Simulation summary

TiVRuSn (F$\bar{4}$3m), substitutional Fe on the Ru site ($\mathrm{Fe_{Ru}}$), substitution level 1/8; DFT-PBEsol; lattice parameter along the a axis: 6.273 Å; average nearest-neighbor distance at the 8-coordinate dopant site: 2.689 Å; relative change in volume per atom: -0.711 %